Task: estimate the LDA result for tetragonal MnCsP (No. 129) (opposite spins on successive (110) layers).
Answer: theoretical band gap 0.0 eV

Task: estimate the LDA result for orthorhombic ordered W₀.₂₅Mo₀.₇₅Te₂ (No. 25).
Answer: hole mass (harmonic mean over directions) 1.306 m_e, shear modulus (Hill average) 39.65 GPa, Young's modulus (Hill average) 95.29 GPa and Poisson's ratio (Hill average) 0.202